Computed values

r2SCAN predicts that Y₂Si in Cmcm, orthorhombic has an interband ε_2 at 3 eV of 11 and an interband ε_2 at 5 eV of 7.5.
r2SCAN gives Pt₂NiAl in I4/mmm, tetragonal an interband ε_2 at 0.5 eV of 39, an interband ε_2 at 0.75 eV of 27, an interband ε_2 at 1 eV of 24, an interband ε_2 at 1.25 eV of 26, an interband ε_2 at 1.5 eV of 25 and an interband ε_2 at 2 eV of 24.
r2SCAN gives HfCuAu₄ in C2/m, monoclinic an interband ε_2 at 3 eV of 16 and an interband ε_2 at 5 eV of 9.1.
r2SCAN gives Zr₆Ru₅Pt in Immm, orthorhombic an interband ε_2 at 3 eV of 18 and an interband ε_2 at 5 eV of 13.
r2SCAN gives Ti₅Nb₅P₆ in Amm2, orthorhombic an interband ε_2 at 0.5 eV of 83, an interband ε_2 at 0.75 eV of 57, an interband ε_2 at 1 eV of 50, an interband ε_2 at 1.25 eV of 41, an interband ε_2 at 1.5 eV of 32 and an interband ε_2 at 2 eV of 25.
r2SCAN gives Ti6NbIr5 in Cmmm an interband ε_2 at 3 eV of 17 and an interband ε_2 at 5 eV of 14.
r2SCAN predicts that Y₂IrZn in Fm3̄m, cubic has an interband ε_2 at 3 eV of 12 and an interband ε_2 at 5 eV of 14.
r2SCAN predicts that La₂Pd₄AgZn₃ in P4̄m2, tetragonal has an interband ε_2 at 3 eV of 10 and an interband ε_2 at 5 eV of 4.5.
r2SCAN predicts that ZrNbMo₁₄ in Cmmm, orthorhombic has an interband ε_2 at 3 eV of 23 and an interband ε_2 at 5 eV of 17.
r2SCAN gives Ti₄Ru₅Ge in P4/mmm, tetragonal an interband ε_2 at 3 eV of 33 and an interband ε_2 at 5 eV of 14.
r2SCAN predicts that Hf₂IrPd in Fm3̄m, cubic has an interband ε_2 at 0.5 eV of 60, an interband ε_2 at 0.75 eV of 51, an interband ε_2 at 1 eV of 45, an interband ε_2 at 1.25 eV of 21, an interband ε_2 at 1.5 eV of 15 and an interband ε_2 at 2 eV of 7.6.
r2SCAN predicts that Sc3Cu3GeSi2 in P-62m has an interband ε_2 at 3 eV of 17 and an interband ε_2 at 5 eV of 8.9.
r2SCAN predicts that Pd5Au2Sn in I4/mmm has an interband ε_2 at 0.5 eV of 100, an interband ε_2 at 0.75 eV of 97, an interband ε_2 at 1 eV of 67, an interband ε_2 at 1.25 eV of 39, an interband ε_2 at 1.5 eV of 31 and an interband ε_2 at 2 eV of 19.
r2SCAN predicts that PdTi₂S₄ in C2/m, monoclinic has an interband ε_2 at 0.5 eV of 36, an interband ε_2 at 0.75 eV of 32, an interband ε_2 at 1 eV of 28, an interband ε_2 at 1.25 eV of 19, an interband ε_2 at 1.5 eV of 14 and an interband ε_2 at 2 eV of 13.
r2SCAN predicts that Y2Ga in I4/mcm has an interband ε_2 at 0.5 eV of 39, an interband ε_2 at 0.75 eV of 30, an interband ε_2 at 1 eV of 24, an interband ε_2 at 1.25 eV of 18, an interband ε_2 at 1.5 eV of 15 and an interband ε_2 at 2 eV of 9.4.
r2SCAN gives AlB2-type CaSi₂ an interband ε_2 at 3 eV of 9.7 and an interband ε_2 at 5 eV of 9.0.